DFT results

- V4W5 in I4/mmm, Ti substituting for V, 12.5% Ti: DFT-HSE06 density of states within about 0.4 eV of the Fermi energy 0.670 states/eV per atom
- Sn4Zn2HgCdSb8 in C2, no. 5: DFT-r2SCAN density of states within about 0.4 eV of the Fermi energy 0.148 states/eV per atom, E_mix (ref. HgZnSn2Sb4 and CdZnSn2Sb4, both Ama2) 0.293 meV per atom
- Zr2CS MAX phase in P63/mmc: DFT-r2SCAN (remark: doubtful: the average over energy may be far from the value at the Fermi level itself, and can even change the other way) density of states within about 0.4 eV of the Fermi energy 0.229 states/eV per atom
- Hf4NiSi in I422, neutral Hf vacancy, 24-atom cell: DFT-PBEsol density of states within about 0.4 eV of the Fermi energy 1.046 states/eV per atom
- CaAu8Al4 in C2/m, Si substituting for Al, 1 in 8: DFT-r2SCAN density of states within about 0.4 eV of the Fermi energy 0.296 states/eV per atom
- intermetallic Hf2Ti4In3 in C2/m, no. 12, neutral O at an interstitial site, 27-atom cell: r²SCAN+rVV10 density of states within about 0.4 eV of the Fermi energy 0.796 states/eV per atom
- copper iron cobalt selenide CuFeCo4Se8 in I-4m2, no. 119: DFT-PBEsol (remark: not the ground state) density of states within about 0.4 eV of the Fermi energy 0.576 states/eV per atom, DOS spin polarization near EF -17.46 %, maximum local spin moment 1.849 μ_B
- Al2GaPdRh2Hf3 in Cm, no. 8, Co substitutional on Rh, 1 in 6: TM density of states within about 0.4 eV of the Fermi energy 0.476 states/eV per atom
- intermetallic Ca4Ag3Bi in R-3m, no. 166: DFT-r2SCAN density of states within about 0.4 eV of the Fermi energy 0.489 states/eV per atom, G_VRH 17.54 GPa, E_VRH 45.29 GPa, elastic stiffness c11 70.82 GPa, elastic stiffness c12 30.54 GPa, elastic stiffness c13 24.28 GPa
- strontium lead fluoride Sr5Pb3F in Fmmm, no. 69, In substitutional on Pb (9-fold site), 1 in 12: DFT-PBEsol density of states within about 0.4 eV of the Fermi energy 0.597 states/eV per atom
- scandium zirconium nitride ScZr4N in P-1, no. 2: DFT-HSE06 density of states within about 0.4 eV of the Fermi energy 0.648 states/eV per atom
- intermetallic LaCu2Al3 in P6/mmm, no. 191, Pd substitutional on Cu, 1 in 18: r²SCAN+rVV10 density of states within about 0.4 eV of the Fermi energy 0.293 states/eV per atom